DFT results

CoSi2 on AlP(001) by r²SCAN => interface energy 1.32 J/m²
Au on InP(110) by r²SCAN => interface energy 0.493 J/m²
Ga on Cd2SeTe(110) by r²SCAN => interface energy 0.518 J/m²
Pb on InGaP2(110) by r²SCAN => interface energy 0.610 J/m²
Ni on AlAs(001) by r²SCAN => interface energy 0.914 J/m²
HfSi on ZnS(110) by r²SCAN => interface energy -0.292 J/m²
Gd on In2AsP(001) by r²SCAN => interface energy -3.75 J/m²
Au on InGaAs2(110) by r²SCAN => interface energy 0.584 J/m²
Tl on ZnS(001) by r²SCAN => interface energy 0.265 J/m²
Y3Si5 on Ge(110) by r²SCAN => interface energy -0.0262 J/m²
NiSi on Ge(110) by r²SCAN => interface energy 1.06 J/m²
Sr on Si(110) by r²SCAN => interface energy -0.309 J/m²
Ru on AlP(001) by r²SCAN => interface energy 1.28 J/m²
PtGe2 on SiGe(001) by r²SCAN => interface energy 0.896 J/m²
NbB2 on BeTe(001) by r²SCAN => interface energy 1.39 J/m²
Ca on Ge(111) by r²SCAN => interface energy -2.27 J/m²
Cu on BAs(001) by r²SCAN => interface energy 1.10 J/m²
Zr3Si2 on Si(100) by r²SCAN => interface energy 0.954 J/m²
Tl on Ge(110) by r²SCAN => interface energy 0.724 J/m²
V on Cd2SeTe(110) by r²SCAN => interface energy 0.307 J/m²
Cu on ZnSe(110) by r²SCAN => interface energy 1.22 J/m²
TaB2 on AlP(110) by r²SCAN => interface energy 1.37 J/m²
ReSi on Ge(100) by r²SCAN => interface energy 1.54 J/m²
In on InAs(001) by r²SCAN => interface energy 0.435 J/m²